tetragonal Ta$_{3}$TiMo$_{2}$Pt$_{2}$ [No. 107] | HSE06 (remark: doubtful: the cell and its end members may not have kept one structure) | enthalpy of mixing ΔH$_{mix}$ from the P4/mmm end members Ti$_{2}$MoPt and Ta$_{2}$MoPt: -13.55 meV/atom